When Al$_{2}$O$_{6}$BrCl (space group R3m) (on the lattice of Tl2O6BrCl) is calculated with hybrid DFT (HSE06), the computed minimum vertical band gap is 3.209 eV.
When half-Heusler PtTiGe (+1.2% shear strain between [001] and [110]) is calculated with DFT-PBEsol, the computed minimum vertical band gap is 1.770 eV.
We ran revTPSS on Sn$_{3}$Hf$_{2}$S$_{10}$ (space group P$\bar{3}$m1) and found that its computed minimum vertical band gap is 1.723 eV.
We ran DFT (r2SCAN) on AgLiSc$_{2}$Te$_{4}$ (space group Ima2) and found that its computed minimum vertical band gap is 0.681 eV.